A freestanding sheet of monoclinic Sb3AsSe6 (P21/m) (1 monolayer) was studied in PET-OMat-S+D3(BJ) (machine-learned potential), where its heat of formation equals -0.10 eV/atom.
Within r²SCAN+rVV10, the (001) surface of CoPt4Cu5 (P-1) (11.3 Å film) is found to have a work function Φ of 5.11 eV.
Within DFT-HSE06, the orthorhombic CsBeF3 (001) surface (P212121) (6.5 Å thin film) is found to have an ionization potential of 8.62 eV.
Within DFT-r2SCAN, a neutral C monovacancy (next to 3 Nb and 3 W) in hexagonal Nb2WAlC2 (P63mc) (48-atom host supercell) is found to have an electronic DOS in a window of about ±0.4 eV centered on the Fermi energy of 0.356 states/eV per atom.
triclinic Tc2PdPtO8 (P-1) was studied in SevenNet-0 (machine-learned potential), where its cell volume per atom equals 11.3 Å^3/atom.
Within OFR2, a neutral Ti monovacancy (site 1 of 3) in trigonal Ti2Se3 (P-31c) (40-atom host supercell) is found to have an electronic DOS in a window of about ±0.4 eV centered on the Fermi energy of 0.593 states/eV per atom.
the rhombohedral Ga3B2NP4 (11-20) surface (R3m) (6.9 Å thin film) was studied in DFT-r2SCAN, where its E_surf equals 0.76 J/m^2.
The (11-20) surface of Ti4CrAlN2 (P-6m2) (7.3 Å film) was studied in DFT-r2SCAN (remark: doubtful), where its work function Φ equals 3.27 eV.
Within DFT-HSE06, monoclinic Al3GaC3 (Pm) is found to have a strong-absorption onset (α = 10 μm⁻¹) of 4.080 eV, a 589 nm reflectivity of 22.83 %, a refractive index at 589 nm of 2.830, an absorption index k at 589 nm of 0.000, a refractive index at 193 nm of 2.764 and an absorption index k at 193 nm of 2.316.
the monoclinic Ga3P2As (010) surface (Cc) (11.7 Å thin film) was studied in r²SCAN+D4, where its ionization potential equals 5.40 eV.
the cubic AuBi (110) surface (Fm-3m) (18.6 Å thin film) was studied in DFT-r2SCAN, where its mean nearest-neighbour (NN) spacing equals 2.894 Å, its extent of the slab's atomic coordinates along the surface normal equals 16.51 Å and its minimum interatomic distance equals 2.817 Å.
Within DFT-r2SCAN, a neutral La interstitial in La6Ge2Te3S (P-1) (36-atom cell) is found to have an electronic DOS in a window of about ±0.4 eV centered on the Fermi energy of 0.439 states/eV per atom.